orthorhombic Mo1 Rh1 (Cmmm, orthorhombic), in the unit cell of MoAg
functional: r2SCAN
density of states within about 0.2 eV of the Fermi energy: 1.441 states/eV per atom
avg. Fermi velocity v<sub>F</sub>: 3.912 10⁵ m/s

monoclinic Re1 S2 Se2 Ti1 (Pm, monoclinic), (001) plane strained biaxially by -1%
functional: PBE+D3(BJ)
density of states within about 0.4 eV of the Fermi energy: 0.450 states/eV per atom
elastic strain energy: 2.154 meV atom⁻¹
average in-plane stress (tensile positive): -1.752 GPa

hexagonal STO (P6<sub>3</sub>/mmc, hexagonal), (0001) plane strained biaxially by +3.6%
functional: rigid-ion Morse (force field)
elastic strain energy: 29.35 meV atom⁻¹
average in-plane stress (tensile positive): 9.766 GPa

rhombohedral Ag3 As1 Se3 (R3c, rhombohedral), (0001) plane strained biaxially by -1%
functional: r²SCAN+D4
hole effective mass m<sub>h</sub>* harmonically averaged over directions: 0.506 m0

hexagonal tungsten carbide (P6<sub>3</sub>mc, hexagonal)
functional: PET-MAD-S 1.6 (machine-learned potential)
G<sub>H</sub>: 36.81 GPa
Young's modulus (Voigt–Reuss–Hill average): 105.5 GPa
C11: 287.9 GPa
C12: 200.4 GPa
C13: 243.6 GPa
C33: 542.2 GPa
experiment: WC (P-6m2): shear modulus = 280 GPa; WC (hexagonal, P-6m2): Young's modulus = 700 GPa

hexagonal Ba3 O9 Sr1 Ta2 (P6<sub>3</sub>/mmc, hexagonal), (10-10) plane strained biaxially by -2.4%
functional: SCAN
hole effective mass m<sub>h</sub>* harmonically averaged over directions: 2.876 m0

RuCo3Si4 (R3), +0.75% biaxial strain in the (0001) plane
functional: PBE
density of states within about 0.2 eV of the Fermi energy: 0.581 states/eV per atom
spin polarization near the Fermi level: -50.94 %
maximum site-projected spin moment: 0.291 μ_B
elastic strain energy: 1.501 meV atom⁻¹
average in-plane stress (tensile positive): 2.695 GPa

monoclinic S1 Ta2 Te7 W2 (Cm, monoclinic)
functional: LDA
remark: doubtful
density of states within about 0.4 eV of the Fermi energy: 0.513 states/eV per atom

AlNbO4 (P-4m2)
functional: rev-vdW-DF2
calculated energy band gap: 2.19 eV

orthorhombic titanium(III) phosphate (Cmcm, orthorhombic), (010) plane strained biaxially by -0.5%
functional: PET-OMAD-S (machine-learned potential)
elastic strain energy: 0.448 meV atom⁻¹
average in-plane stress (tensile positive): -1.331 GPa

monoclinic Ca2 Ge2 Se3 Te3 (Cm, monoclinic)
functional: vdW-DF-cx
remark: doubtful: it includes the strain energy of another functional's geometry
formation enthalpy: -0.69 eV/atom

hexagonal Au1 Nd1 Sn1 (P6<sub>3</sub>mc, hexagonal)
functional: PBE
density of states within about 0.2 eV of the Fermi energy: 3.330 states/eV per atom
spin polarization near the Fermi level: 85.46 %
maximum site-projected spin moment: 3.576 μ_B

δ-MoN (P63mc), -1% biaxial strain in the (0001) plane
functional: LDA
cell length a: 5.604 angstrom
c lattice constant: 5.632 angstrom
mass density: 9.537 g cm⁻³
nearest-neighbor distance averaged over all atoms: 2.120 angstrom
d<sub>min</sub>(Mo–first shell): 2.106 angstrom
first-shell Mo bond distance (max.): 2.184 angstrom
experiment: unstrained MoN (hexagonal): density = 9.2 g/cm³ (298 K); unstrained MoN (hexagonal, N superlattice, P63mc): a = 5.725, c = 5.608 Å

cubic Bi1 Ca6 N2 Pb1 (Fm-3m, cubic)
functional: r2SCAN
formation enthalpy: -1.06 eV/atom

FeCdIn8 (C222), +5.4% shear strain between [010] and [100]
functional: WC
net spin moment: 0.19 μ_B/atom

trigonal Cs4 F12 Pt1 Ru1 (P-3m1, trigonal)
functional: PBE
net spin moment: 0.11 μ_B/atom